Computed values

Compound; Space group; Case; Method; Formation energy [eV per atom]
Ba4 Cu1; Cmce; spin polarization neglected; r²SCAN; 0.0
Ca2Zn2P3; C2/m; -; r²SCAN; -1.0
Al2 Co1 Fe4; R-3m; -; r²SCAN; -0.2
Cu16 Mg1 O24 Sr7; C2; -; r²SCAN+U; -1.5
Ge1 Li1 Sb1 Te3; P1; -; r²SCAN+rVV10; -0.3
Nb1 Ni1 Os1; Cmcm; -; r²SCAN+rVV10; -0.2
Bi1 C7 S8 Y16; P-1; -; HSE; -1.4
fcc neon; Fm-3m; -; rev-vdW-DF2; 0.0
Cu1 S4 V2; P3m1; -; r²SCAN+rVV10; -0.9
Al1 La5 O13 Si2; Pm; -; r²SCAN; -3.6
Co1 Re5; Cmmm; -; r²SCAN; 0.1
Br2 F2 Hf1; P4/mmm; -; HSE06+D3; -2.6
Cr7(PO4)6; P-1; -; r²SCAN+U; -2.4
orthorhombic LaGaO3; Pnma; -; r²SCAN; -3.0
C4 Dy1 Gd1; Cmmm; -; r²SCAN; -0.3
Cu8 O40 Sb1 Ti15; P1; -; r²SCAN; -2.5
Hf36Sn18GeP17; P-3m1; -; r²SCAN; -0.9
Fe31 Pd32 Ti1; I4/mmm; -; r²SCAN; -0.1
Ta3Ga2N; P4132; -; r²SCAN+rVV10; -0.7
Fe5 Pt4; I4/mmm; -; r²SCAN; -0.2
Er2 Se4 Sr1; Pnma; -; r²SCAN+rVV10; -2.3
Ba8 O72 Sn1 Te7 W16; Cm; -; r²SCAN; -2.3
ZnInGeAs3; Cm; -; r²SCAN; -0.3
Mg3 Sc4; I4/mmm; -; r²SCAN+rVV10; 0.0
Er3 Si4 Tb2; P21/c; -; r²SCAN; -0.9
Sr4SnAs4; P-43n; -; r²SCAN+rVV10; -1.2
Cr1 Mo1 O6 Sr2; Fm-3m; -; r²SCAN; -2.8
Li12 Pa3 Se16 W1; P1; -; r²SCAN; -1.4
barium hexathiohypodiphosphate; P21/c; -; r²SCAN+rVV10; -1.4
Ge3 Si1 Ti2; Pmma; -; GGA-PBEsol; -0.5
O5 S2 Tb2 Ti2; I4/mmm; -; r²SCAN; -3.2
cobalt digermanide; Cmce; -; r²SCAN; 0.0